DFT results

bare Ru(0001), reaction AlEt3 → AlEt2* + Et* (AlEt3 = triethylaluminium) at a full inhibitor layer of (dimethylamino)trimethylsilane (bound by SiMe3(NMe2) → SiC5H14N* + ½ H2; 1.9 per nm²), less one molecule per cell,, 1.57 nm² cell | rev-vdW-DF2//r2SCAN+rVV10 (remark: not checked against measurements; other bonds change too) | ΔE_rxn (separated reactants → adsorbed products): -2.28 eV
amorphous InGaZnO_x (In/Ga/Zn molar ratio 4/2/3), In atom (neighbours O at 2.16, 2.17, 2.20, 2.25 and 2.26 Å; H at 1.86 Å; nearest metal In at 3.16 Å; 1.86 Å from the defect) at interstitial H (charge -1; as H on metal; nearest metals In at 1.9 Å, In at 2.1 Å, In at 3.0 Å, Zn at 3.3 Å and Ga at 3.6 Å) | r²SCAN (remark: not checked against measurements; a learned potential made the glass; usually not the lowest form at this charge; without the cell's charged background, about 0.2 eV higher per unit of positive charge; with the core hole its sign may differ) | ΔEB(In 1s, initial state) with respect to the pristine-film In average: -0.32 eV | initial-state chemical shift of the In 1s XPS binding energy from the same atom's defect-free value: -0.32 eV
gaseous AlHF2⁺, doublet, cation of: difluorohydridoaluminium | ωB97X-D3(BJ) | r(Al-H): 2.091 angstrom | centre-to-ligand Al–F distance: 1.599 angstrom | F–Al–F angle: 164 degrees | F–Al–H angle: 98 degrees
polar orthorhombic (Pca21) Hf0.5Zr0.5O2 with Sc on 6.25% of the cation sites and compensating vacancies on 1.56% of the O sites, (001) film at +1% biaxial strain, one quasi-random Hf15Zr15Sc2O63 cell | LDA (remark: not checked against measurements) | a-axis lattice parameter: 5.239 angstrom | lattice constant b: 5.046 angstrom | unit-cell parameter c: 4.991 angstrom
OH-terminated amorphous HfO2 (6.7 OH nm⁻²), reaction [C6H6N]* + HfCl4 → Cl* + [C6H6N]HfCl3 at a full inhibitor layer of aniline (bound by aniline + OH* → C6H6N* + H2O; 4.2 per nm²), 1.19 nm² cell, gas at 10 Pa | transition-state theory on ωB97M-V//r2SCAN+rVV10 (remark: not checked against measurements; from a constrained structure, not a true saddle; one patch of a glass that a learned potential made; with estimated vibrations) | log10 of the site-normalised net rate (s⁻¹) at 150 °C, parallel reactions not considered: -6.4 | log10 of the site-normalised net rate (s⁻¹) at 250 °C, parallel reactions not considered: -5.6 | log10 of the site-normalised net rate (s⁻¹) at 350 °C, parallel reactions not considered: -5.0
gas-phase reaction MoOCl4 + HOSiH2OSiH2OH → Mo(OSiH2OSiH2OH)(OH)Cl4, second reactant: a molecular model of a pair of neighbouring silanols; surface modeled: silica | ωB97X-D3(BJ) | new Mo–O bond length in the product: 1.82 angstrom | Mo–O Mayer bond order in the product (new bond): 1.06 | H-O distance (shorter new bond in the product): 0.98 Å | H-O Mayer bond order (shorter new bond in the product): 0.89 | H-O distance (longer new bond in the product): 1.02 Å | H-O Mayer bond order (longer new bond in the product): 0.82
hydroxylated monoclinic ZrO2(-111), with 4.5 bridging OH per nm², reaction [C4H9S]* + HfCl4 → Cl* + [C4H9S]HfCl3 at a full inhibitor layer of butanethiol (bound by BuSH + OH* → C4H9S* + H2O; 3.0 per nm²), 1.33 nm² cell | optB88-vdW//r2SCAN+rVV10 (remark: not checked against measurements) | reaction energy to the fully separated products, referenced to the separated reactants: 0.99 eV
H2O/2OH defect from one additional water molecule in reduced-density a-InGaZnO4 (5.53 g/cm³), at a site beside a void where it rests at charge 0 as two hydroxyls, with O bonded to Ga at 1.94 Å, In at 2.27 Å, and O bonded to Zn at 1.94 Å, In at 2.09 Å, Fermi level at the conduction band minimum, against water vapour | DD-PBE0 (remark: a learned potential made the glass; not checked against measurements, and a related check on crystals missed; without dispersion; one site in one model) | formation energy in charge state 0: -1.48 eV
hexagonal gallium(III) nitride in P6_3mc, no. 186, intrinsic I1 fault on the (0001) plane, under 2% compressive biaxial strain in the plane | LDA on r2SCAN geometries | change in electron potential energy across the fault in the direction of the cation face: -0.061 eV
In2O3 bulk phase in Ia-3, etch reaction 1/2 In2O3(s) + 3 HCl(g) + NH3(g) → InCl3(NH3)(g) + 1.5 H2O(g) | r2SCAN+rVV10 (remark: the last uptake includes an O atom's return to its site) | overall energy of reaction per atom etched: -1.42 eV
CH3CH2CH2CH adsorbed on Al-terminated Al3Ti(110) | r2SCAN+rVV10//rev-vdW-DF2 (remark: the same calculation in rev-vdW-DF2 missed its lab check) | formation energy (reference species: CH4(g), H2(g)): 3.04 eV
pyridine adsorbed on bare Si(100), with buckled dimers (p(2×2)), coverage 0.85 per nm², intact | r2SCAN+rVV10 (remark: this method missed its lab check) | ΔE_ads (negative means binding): -1.99 eV